First-principles data

| Formula | Space group | Functional | Result |
|---|---|---|---|
| CoFe2Si | P4mm | r²SCAN | imaginary part of the interband dielectric function at 0.5 eV 29; imaginary part of the interband dielectric function at 0.75 eV 29; imaginary part of the interband dielectric function at 1 eV 31; imaginary part of the interband dielectric function at 1.25 eV 38; imaginary part of the interband dielectric function at 1.5 eV 28; imaginary part of the interband dielectric function at 2 eV 27 |
| Ag2Ca3Pd7 | R-3m | r²SCAN | imaginary part of the interband dielectric function at 3 eV 9.9; imaginary part of the interband dielectric function at 5 eV 4.5 |
| GaLi2Mg3Pt2 | P-4m2 | r²SCAN | imaginary part of the interband dielectric function at 3 eV 4.2; imaginary part of the interband dielectric function at 5 eV 5.4 |
| PuAgSn | P63/mmc | r²SCAN | imaginary part of the interband dielectric function at 3 eV 11; imaginary part of the interband dielectric function at 5 eV 9.1 |
| Ag2Ga7Pd2 | C2/m | r²SCAN | imaginary part of the interband dielectric function at 0.5 eV 100; imaginary part of the interband dielectric function at 0.75 eV 81; imaginary part of the interband dielectric function at 1 eV 60; imaginary part of the interband dielectric function at 1.25 eV 50; imaginary part of the interband dielectric function at 1.5 eV 41; imaginary part of the interband dielectric function at 2 eV 29 |
| AlLaMgPt | Cmc2_1 | r²SCAN | imaginary part of the interband dielectric function at 0.5 eV 70; imaginary part of the interband dielectric function at 0.75 eV 47; imaginary part of the interband dielectric function at 1 eV 29; imaginary part of the interband dielectric function at 1.25 eV 23; imaginary part of the interband dielectric function at 1.5 eV 23; imaginary part of the interband dielectric function at 2 eV 21 |
| AsTiV | Pnma | r²SCAN | imaginary part of the interband dielectric function at 3 eV 15; imaginary part of the interband dielectric function at 5 eV 9.9 |
| AgMgPd4 | Cmmm | r²SCAN | imaginary part of the interband dielectric function at 3 eV 9.2; imaginary part of the interband dielectric function at 5 eV 4.9 |